Computed values

Formula	Space group	System	Method	Result
trigonal RaMgPH	P3m1	-1% biaxial strain parallel to (0001)	HSEsol	calculated E_gap 2.6 eV
tetragonal Mg₂ZnO₃	P4/nmm	+3% [100] uniaxial strain	DFT (r2SCAN)	average volume per atom 10 Å3/atom